First-principles data

Compound & Symmetry & Case & Functional & Remark & Result \\
\hline
Cr3Si & Pm-3n, cubic & - & DFT (PBE) & - & density of states within about 0.2 eV of the Fermi level 0.712 states/eV per atom \\
GeS2 & P4_2/nmc, tetragonal & - & PBE+D3(BJ) & - & calculated smallest direct gap 1.239 eV \\
Sn2CdMgO4 & Pm, monoclinic & - & MACE-MPA-0+D3(BJ) (machine-learned potential) & - & lowest optical phonon at the zone centre (negative if imaginary) 69.03 cm⁻¹ \\
MgSiN2 & R-3m & - & DFT (PBEsol) & - & energy of formation -1.1 eV per atom \\
GaIn3Se3S & P3m1, trigonal & - & PET-OMat-S+D3(BJ) (machine-learned potential) & - & shear modulus (Hill average) 16.49 GPa; Young's modulus (Hill average) 41.81 GPa; elastic constant C11 75.08 GPa; elastic constant C12 25.17 GPa; elastic constant C13 12.58 GPa; elastic constant C33 38.62 GPa \\
Ga3PAs2 & Imm2, orthorhombic & - & DFT (PBE) & - & volume 23 Å³ per atom \\
Ti4CN3 & Pmmm, orthorhombic & - & GFN1-xTB (tight binding) & without LO-TO splitting & top optical phonon 544 cm⁻¹ \\
Pb4Nb2O9 & P-3m1 & at 2 GPa & SCAN & - & volume 15 Å³ per atom \\
GeSi2 & I-4m2, tetragonal & under uniaxial strain of +2% in the [001] direction, other dimensions fixed & PET-OMAD-S (machine-learned potential) & - & energy relative to the unstrained cell 3.212 meV/atom; uniaxial stress, positive in tension 2.479 GPa \\
ZrSn4S8Se2 & P3m1 & - & hybrid DFT (HSE06) & - & calculated smallest direct gap 1.820 eV \\
Al3Ta2C4 & P6_3/mmc, hexagonal & ε_biax = +2% in the (11-20) plane & DFT (r2SCAN) & - & density of states within about 0.4 eV of the Fermi level 0.136 states/eV per atom; energy relative to the unstrained cell 11.88 meV/atom; mean in-plane stress, positive in tension 8.286 GPa \\
CaN2 & I4/mmm, tetragonal & - & RPBE & - & energy of formation -0.5 eV per atom \\